DFT results

We ran transition-state theory on rev-vdW-DF2//r2SCAN+rVV10 on the reaction Si3H8(g) + H* → SiH3* + Si2H6(g) (exchange with a surface group; the molecule's Si atom gives one of its own H atoms to the leaving group, and takes the surface's) at a surface Si atom on H-covered Si0.5Ge0.5(001)-2×1, coherently strained to Si (−2.0% in-plane strain) (lateral cell area of 2.36 nm²) (remark: not checked against measurements; a higher saddle may lie on the way; one random arrangement of the alloy) and found that its decadic logarithm of the rate per available site in 1/s, from the gas phase over the barrier, at 1 Torr and 400 °C is -9.6, its decadic logarithm of the rate per available site in 1/s, from the gas phase over the barrier, at 1 Torr and 600 °C is -7.0, its decadic logarithm of the rate per available site in 1/s, from the gas phase over the barrier, at 1 Torr and 800 °C is -5.4, its decadic logarithm of the rate per available site in 1/s, from the gas phase over the barrier, at 1 Torr and 1000 °C is -4.2, its lg(k/s⁻¹), adsorbed state → TS, at 400 °C is -0.6 and its lg(k/s⁻¹), adsorbed state → TS, at 600 °C is 2.5. When the etch step (*Si)(*SiH)2SiCl + HCl(g) → (*Si)(*SiH)SiCl2 + *SiH2 (HCl breaking the Si-Si chain bond) on Si(110), with one H on each top Si atom (1.25 nm² cell) is calculated with transition-state theory on HSE06-D3(BJ)//r2SCAN+rVV10 with a ωB97M-V cluster correction (remark: r2SCAN+rVV10 missed its lab check on barriers), the log base 10 of the number of barrier crossings per second per open site from the gas at 25 °C and 1 Torr is -30.8, the log base 10 of the number of barrier crossings per second per open site from the gas at 250 °C and 1 Torr is -16.2, the log base 10 of the number of barrier crossings per second per open site from the gas at 600 °C and 1 Torr is -8.4, the log₁₀[k(25 °C)/s⁻¹] for reaction from the adsorbed complex is -24.4 and the log₁₀[k(250 °C)/s⁻¹] for reaction from the adsorbed complex is -8.8. When the etch step (*O)3TiF + HCl(g) → (*O)2TiClF···*OH (HCl adding across the Ti-O back bond; Ti in place of the reacting Si atom) on hydroxylated α-cristobalite SiO2(101) (4.9 OH/nm², single silanols) (1.63 nm² slab model) is calculated with transition-state theory on r2SCAN+rVV10 (remark: this method missed its lab check on barriers), the log base 10 of the number of barrier crossings per second per open site from the gas at 25 °C and 1 Torr is 2.1, the log base 10 of the number of barrier crossings per second per open site from the gas at 250 °C and 1 Torr is 2.3, the log base 10 of the number of barrier crossings per second per open site from the gas at 600 °C and 1 Torr is 2.5, the log₁₀[k(25 °C)/s⁻¹] for reaction from the adsorbed complex is 4.1, the log₁₀[k(250 °C)/s⁻¹] for reaction from the adsorbed complex is 7.6 and the log₁₀[k(600 °C)/s⁻¹] for reaction from the adsorbed complex is 9.5. We ran transition-state theory on r2SCAN+rVV10 on the etch step (*N)2SiF2 + HCl(g) → (*N)SiClF2 + *NH (HCl breaking the Si-N back bond; once the site has reacted with 1 HF) on amorphous Si3N4 surface with 4.3 F/nm² and 4.3 NH/nm² (Si site with initial bond lengths Si-F 1.58, 1.58 Å and Si-N 1.72, 1.74 Å, breaking the 1.72 Å bond, 1.16 nm² cell) (remark: this method missed its lab check on barriers; its edge-sharing tetrahedra may be unusually reactive; one patch of a glass that a learned potential made; one site of one small amorphous model; the surface is metastable, as it has a lower form) and found that its log base 10 of the number of barrier crossings per second per open site from the gas at 25 °C and 1 Torr is -11.0, its log base 10 of the number of barrier crossings per second per open site from the gas at 250 °C and 1 Torr is -5.3, its log base 10 of the number of barrier crossings per second per open site from the gas at 600 °C and 1 Torr is -2.2, its log₁₀[k(25 °C)/s⁻¹] for reaction from the adsorbed complex is -6.4, its log₁₀[k(250 °C)/s⁻¹] for reaction from the adsorbed complex is 1.4 and its log₁₀[k(600 °C)/s⁻¹] for reaction from the adsorbed complex is 5.5. We ran transition-state theory on rev-vdW-DF2//r2SCAN+rVV10 on the etch step (*C)3SiH + HF(g) → (*C)2SiHF + *CH (HF breaking the Si-C back bond) on SiC (4H polytype, (0001) surface, each top Si singly H-terminated) (0.98 nm² slab model) (remark: r2SCAN+rVV10 missed its lab check on barriers; on the hexagonally stacked one of this polytype's two terraces) and found that its log base 10 of the number of barrier crossings per second per open site from the gas at 25 °C and 1 Torr is -32.9, its log base 10 of the number of barrier crossings per second per open site from the gas at 250 °C and 1 Torr is -17.6, its log base 10 of the number of barrier crossings per second per open site from the gas at 600 °C and 1 Torr is -9.4 and its log₁₀[k(25 °C)/s⁻¹] for reaction from the adsorbed complex is -26.8.